Calculated properties

We ran optB86b-vdW on 2L α-In2Se3 (AbBcA/BaCcB, tetrahedral sides outward) (0.5 GPa pressure applied perpendicular to the layers, first letter is the lowest site, anion sites in capitals) (remark: not checked against measurements; a layer's own planes slip at some shifts, so it may keep its form only by symmetry) and found that its valence band edge Ev relative to the vacuum above the top surface is -5.163 eV and its conduction band edge with respect to the vacuum level above the slab is -4.665 eV. When 5-layer WS2 with AbA BcB CaC AbA BcB stacking (sites labeled bottom to top, uppercase for anions and lowercase for cations) is calculated with LDA (remark: not checked against measurements), the valence band edge Ev relative to the vacuum above the top surface is -5.397 eV and the conduction band edge with respect to the vacuum level above the slab is -4.504 eV. When 5L-MoS2 in the AbA/BcB/AbA/CaC/AbA stacking configuration (sites labeled bottom to top, uppercase for anions and lowercase for cations) is calculated with HSE06 on r2SCAN+rVV10 geometries (remark: not checked against measurements), the zone-center VBM energy with the top-side vacuum level set to zero is -5.743 eV, the layer-projected weight of the valence band maximum (VBM) on layer 1 from the bottom is 9 %, the layer-projected weight of the valence band maximum (VBM) on layer 2 from the bottom is 38 %, the layer-projected weight of the valence band maximum (VBM) on layer 3 from the bottom is 36 %, the layer-projected weight of the valence band maximum (VBM) on layer 4 from the bottom is 15 % and the layer-projected weight of the valence band maximum (VBM) on layer 5 from the bottom is 3 %. We ran rev-vdW-DF2 on a 5-layer stack of BN in Ab Ca Ab Ba Ab stacking (sites lettered from the bottom, anions in capitals) (remark: not checked against measurements) and found that its valence band edge Ev relative to the vacuum above the top surface is -5.947 eV and its conduction band edge with respect to the vacuum level above the slab is -1.798 eV. When an antiparallel bilayer of CdI2-type PbCl2 on InSe in AbbA CbA stacking (sites labeled bottom to top, uppercase for anions and lowercase for cations, strained to the same lattice parameter) is calculated with LDA (remark: not checked against measurements), the valence band edge Ev relative to the vacuum above the top surface is -5.942 eV and the conduction band edge with respect to the vacuum level above the slab is -4.611 eV. When an antiparallel bilayer of GaSe in AbbA CbbC stacking (sites labeled bottom to top, uppercase for anions and lowercase for cations) is calculated with rev-vdW-DF2 (remark: not checked against measurements), the valence band edge Ev relative to the vacuum above the top surface is -5.655 eV and the conduction band edge with respect to the vacuum level above the slab is -4.301 eV. When AbA/CaC/AcA/CaC-stacked 4-layer WSe2 (sites labeled bottom to top, uppercase for anions and lowercase for cations) is calculated with rev-vdW-DF2 with spin-orbit coupling (remark: not checked against measurements), the valence band maximum at the K point with respect to the top-surface vacuum level is -5.032 eV, the layer-projected weight of the valence band maximum (VBM) on layer 1 from the bottom is 99 %, the layer-projected weight of the valence band maximum (VBM) on layer 2 from the bottom is 1 %, the layer-projected weight of the valence band maximum (VBM) on layer 3 from the bottom is 0.00 %, the layer-projected weight of the valence band maximum (VBM) on layer 4 from the bottom is 0.00 % and the conduction-band minimum (CBM) located 0.56 of the way from Γ to K, measured from the upper-surface vacuum level is -4.069 eV. When a 6-layer stack of InSe in AbbA BccB CaaC AbbA BccB CaaC stacking (sites labeled bottom to top, uppercase for anions and lowercase for cations) is calculated with rev-vdW-DF2 with spin-orbit coupling (remark: not checked against measurements), the VBM energy at 0.12 of the way from Γ to K, with the vacuum level above the slab set to zero is -5.537 eV, the layer-projected weight of the valence band maximum (VBM) on layer 1 from the bottom is 7 %, the layer-projected weight of the valence band maximum (VBM) on layer 2 from the bottom is 16 %, the layer-projected weight of the valence band maximum (VBM) on layer 3 from the bottom is 24 %, the layer-projected weight of the valence band maximum (VBM) on layer 4 from the bottom is 25 % and the layer-projected weight of the valence band maximum (VBM) on layer 5 from the bottom is 18 %. When an antiparallel bilayer of HfS2 on H-MoTe2 in AbA CbA stacking (sites labeled bottom to top, uppercase for anions and lowercase for cations, strained to the same lattice parameter) is calculated with rev-vdW-DF2 (remark: not checked against measurements; rough, as the gap is nearly or fully closed), the valence band edge Ev relative to the vacuum above the top surface is -5.451 eV and the conduction band edge with respect to the vacuum level above the slab is -5.424 eV. When a bilayer of GaSe-type In2SSe (Se-In-In-S from the bottom) on InSe in AbbA BccB stacking (sites labeled bottom to top, uppercase for anions and lowercase for cations, strained to the same lattice parameter) is calculated with LDA (remark: not checked against measurements), the valence band edge Ev relative to the vacuum above the top surface is -6.046 eV and the conduction band edge with respect to the vacuum level above the slab is -4.943 eV. We ran optB86b-vdW on an antiparallel bilayer of MoSe2 in AbA CbC stacking (sites labeled bottom to top, uppercase for anions and lowercase for cations) (remark: not checked against measurements) and found that its valence band edge Ev relative to the vacuum above the top surface is -5.369 eV and its conduction band edge with respect to the vacuum level above the slab is -4.093 eV.